DFT results

According to DFT (r2SCAN), a free-standing 1.05 nm thick (100) film of IrAl [Pm-3m] (7 atomic layers, both faces Al-terminated) (remark: not checked against measurements; magnetic here, unlike the bulk, perhaps spuriously) has an excess energy over the bulk crystal (0 K, surplus atoms referred to Al metal) of 0.262 eV/atom and an excess energy per nominal surface area (0 K, surplus atoms referred to Al metal) of 1.64 J/m².
At the RPBE//r2SCAN+rVV10 level, Cl/c-TaN(100) (cubic phase) with 7.8 Cl atoms nm⁻² adsorbed on the originally clean surface (0.77 nm² cell) (remark: r2SCAN+rVV10's magnetism here may be an artefact; the starting surface has a lower form) shows a work function of 5.71 eV and a change in work function from the unmodified surface of 2.77 eV.
At the r2SCAN+rVV10 level, an W adatom on a free-standing 1H-MoS2 monolayer with a single top-side S vacancy, biaxially stretched by 2% (at its deepest site) shows a height above the sheet's mid-plane of 1.07 Å, a Bader charge of W of 0.70 e, a Hirshfeld moment of W of 0.00 μB, a net spin moment of 0 μB, a shortest W-Mo distance of 2.42 Å and a shortest W-S distance of 2.45 Å.
At the rev-vdW-DF2 level, MoBr4 (molybdenum tetrabromide) [C2/m] (remark: open d shells are described poorly without a U) shows a shortest Br-Br distance of 3.253 Å, a shortest Br-Mo distance of 2.458 Å and a shortest Mo-Mo distance of 2.810 Å.
According to r2SCAN on r2SCAN+rVV10 geometries, the reaction Ta-O + H2O → Ta-OH + H-O of one molecule with one Ta-O bond in amorphous Ta2O5 (at one 2.05 Å bond picked as typical, with the attacked Ta bonded to 6 O, and the leaving O to 3 Ta at angles of 108° and 124° to the bond) (remark: not checked against measurements; a learned potential made the glass; other bonds change too; the search is unsure in glasses with a metal) has an energy of the molecule beside the bond before it reacts (relative to the free gas and the empty glass) of 0.46 eV.
According to CCSD(T)//PBE0-D3(BJ), the gas-phase reaction ZrF3(OH) → ZrF2(OH) + F (remark: not checked against measurements) has a bond dissociation enthalpy at 298 K of 648.9 kJ/mol.
According to DFT (r2SCAN), an O atom (bonded to 2 In and 1 Ga; 2.14 Å from the defect) at interstitial H (charge -1; as a hydroxyl; nearest metals In at 2.4 Å, In at 2.6 Å, Zn at 2.6 Å, In at 2.6 Å and In at 3.3 Å) in amorphous InGaZnO_x (In/Ga/Zn molar ratio 2/1/1) (remark: such values missed their lab check; a learned potential made the glass; it may ionize in a larger cell; metals trap two of the electrons, and in HSE06 such forms are almost never as stable as charge +1) has a quadrupole coupling C_Q of ¹⁷O of 4.59 MHz and a field-gradient asymmetry η of 0.16.
According to HSE06 (partly with r2SCAN force constants) + T-matrix and Boltzmann transport, an Al-for-Si substitution (AlSi) in 3C-silicon carbide [F-43m] (charge -1, no free-carrier scattering, 1e20 defects/cm³) (remark: the same calculation in r2SCAN missed its lab check on dopants that give free carriers) has a mean phonon-defect scattering rate from the mass change alone (2 THz) of 0.00010 ns⁻¹, a mean phonon-defect scattering rate from the mass change alone (3 THz) of 0.00056 ns⁻¹, a mean phonon-defect scattering rate from the mass change alone (4 THz) of 0.0019 ns⁻¹, a mean phonon-defect scattering rate from the mass change alone (6 THz) of 0.013 ns⁻¹, a mean phonon-defect scattering rate from the mass change alone (8 THz) of 0.075 ns⁻¹ and a mean phonon-defect scattering rate from the mass change alone (12 THz) of 0.38 ns⁻¹.